Computed values

## tantalum nitride (P-62m, No. 189), Ga_i center
r2SCAN results
remark: not checked against measurements; may not be converged with the cell's size; it pushes an atom of N off its site
Ga defect formation energy (reference: elemental bulk Ga): 7.95 eV

## hexagonal wurtzite Zn0.67Mg0.33O with 8.33% anion-site Se doping, unstressed, one Zn32Mg16O44Se4 SQS, uniform polarity inversion across the flat-layer hexagonal state
r²SCAN+rVV10 results
VTS per cation: 23.97 Å3
c/a at the transition state: 1.279
calculated band gap (at the transition state): 1.71 eV

## initially bare tetragonal SrTiO3(001), TiO2-ended, after adsorbing 0.8 HBr per nm², 1.21 nm² cell
HSE06//r²SCAN+rVV10 results
surface-modification-induced change in vacuum level relative to the electrostatic potential at the slab center: 0.70 eV

## a-InGaZnO4 cooled at a rate of 270 × 10¹² K/s, O atom (bonded to 1 In and 2 Ga; 3.73 Å from the defect) at an O vacancy (charge +2; the missing O was bonded to 1 In and 2 Ga; nearest metals Ga at 2.0 Å, In at 2.1 Å, In at 2.8 Å, Ga at 3.0 Å and Ga at 3.1 Å)
r2SCAN results
remark: not checked against measurements; a learned potential made the glass; without the cell's charged background, about 0.2 eV higher per unit of positive charge; with the core hole its sign may differ
ΔEB(O 1s, initial state) with respect to the pristine-film O average: 0.44 eV
change in the atom's initial-state O 1s binding energy on introducing the defect: 0.02 eV

## Ir(111), with a quarter layer of O in fcc hollows (2×2), Cl atom (in Cl4Nb; bonded to Nb, and to Ir of the surface; Cl-Nb 2.52 Å, Cl-surface Ir 2.42 Å; one of 2 alike) of reacted NbCl5 (split into Cl4Nb (on Ir and O) and Cl (on Ir)), coverage 0.98 per nm²
PBEsol ΔSCF on r²SCAN+rVV10 geometries results
remark: not checked against measurements; other products may be lower
ΔEB(Cl 2p3/2) + Φ(adsorbate-free surface), relative to the average over 5 Cl bonded to Nb in gaseous NbCl5: -1.88 eV

## 4H-silicon carbide, Mg_Si-As_Si, 4H polytype, -1 charge state, C1 symmetry
HSE06 at r²SCAN's lattice results
remark: the structure may be metastable in r2SCAN
interatomic distance d_Mg–C from the defect Mg, averaged over 4 adjacent C atoms: 2.082 Å

## monoclinic hafnium oxide (P2_1/c, No. 14), Y_Hf-Sc_Hf, lowest formation energy configuration for each q
r2SCAN results
remark: not checked against measurements
minimum principal component of the elastic dipole tensor for q = 0 (positive = expansive): 6.0 eV
intermediate principal elastic dipole component, charge 0 (sign convention: positive = expansive): 10.7 eV
largest principal value of the elastic dipole tensor in charge state 0 (positive for lattice expansion): 16.7 eV

## interstitial hydrogen near the interface between amorphous Al2O3 and monolayer MoS2, 0.3 Å deep on the ML MoS2 side of interface 2, +1 charge state bonded to 1 O, -1 charge state bonded to 1 S
HSE06+D3(BJ) results
remark: one site in one model; this method missed its lab check
isotropic Mo-95 hyperfine coupling constant of the atom with the largest spin density, charge state 0: 43.8 MHz

## indium zinc oxide (amorphous, 2 In per 1 Zn), In atom (bonded to 4 O; 3.80 Å from the defect) at an O vacancy (charge 0; the missing O was bonded to 3 In; nearest metals In at 1.6 Å, In at 2.0 Å, In at 2.1 Å, Zn at 3.6 Å and Zn at 3.6 Å)
LAK on r²SCAN geometries results
remark: such values missed their lab check, which had only other elements; a learned potential made the glass
¹¹⁵In C_Q: 181 MHz

## w-aluminum nitride, Co_Al center, charge +1, spin 5/2, about C3v symmetry, nucleus: Al with 4 N at 1.88 to 1.92 Å, 3.13 Å from the atom with the most spin, mean of 6 alike
DD-PBE0 on HSE06 geometries results
e²qQ/h of ²⁷Al: 3.89 MHz
site spin magnetisation (Voronoi-cell integration): 0.012 electrons

## transfer of one chlorine atom from NiCl2* to the surface, leaving NiCl*, on NiAl(110) (Al/Ni-terminated, 7.5 preadsorbed CH3/nm²), cell cross-section 0.94 nm^2
RPBE//rev-vdW-DF2 results
remark: the layer rearranges into a lower form than its reference; an adsorbed state may be short-lived; the layer has a lower arrangement that the search missed; the saddle has no imaginary mode on a rigid slab; the layer rearranges into a higher form than its reference, and a lower one may exist; the barrier may be too low, as DFT didn't follow the whole path
reverse activation energy relative to the separately adsorbed products: 1.54 eV

## monoclinic ZrO2 (P21/c), Nb on Zr's site next to Sc on Zr's site, charge -1, spin 1/2, about C1 symmetry, nucleus: Sc with 7 O at 2.07 to 2.32 Å, part of the defect, 3.87 Å from the atom with the most spin
HSE06 results
remark: not checked against measurements
nuclear quadrupole coupling constant of ⁴⁵Sc: -8.90 MHz
η: 0.79

## C on O's site near the interface of amorphous HfO2 on amorphous In3GaZn2O8, 0.5 Å into the amorphous In3GaZn2O8 from interface 1
HISS results
remark: one site in one model; one charge is only metastable; the glass itself may hold the carrier; the defect moves or rebonds away from this site; includes a wider rearrangement of the stack; the same calculation in HSE06 missed its lab check
trap energy ET − EV for the +6/+4 transition, with respect to the a-In3GaZn2O8 valence band: 3.35 eV

## Nb atom dissolved interstitially in amorphous Ni55W45, largest interstitial voids as initial sites, relaxed, arithmetic mean over sites
r2SCAN results
remark: not checked against measurements; a learned potential made the glass
solution energy with respect to elemental bulk Nb: 0.01 eV

## reaction Co(tmeda)(CH3)Cl* → Co(tmeda)Cl* + CH3* on Co(0001), tmeda: tetramethylethylenediamine
harmonic transition-state theory on rev-vdW-DF2 results
remark: this method missed its lab check on barriers; only an estimate, as no saddle converged
log10(k1/s⁻¹), forward step, T = 200 °C: 7.3
log10(k1/s⁻¹), forward step, T = 300 °C: 8.2
log10(k1/s⁻¹), forward step, T = 400 °C: 8.8

## substrate-free Hf0.5Zr0.5O2 film with a thickness of 6 cation layers, cut parallel to the (010) plane of the polar Pca21 crystal, polar axis c, Hf and Zr in alternate planes, 2×1 cell, bare, doped with 1 La for Hf and 1 interstitial H per 53 Å² cell, dopants in the second cation layer
r²SCAN on r²SCAN+rVV10 geometries results
remark: the same calculation in r2SCAN+rVV10 missed its lab check; the doped film is only metastable with the dopants in the middle; includes a lasting rearrangement of the host with the dopants in the middle
E_seg vs. slab center (negative favors segregation): -0.501 eV per La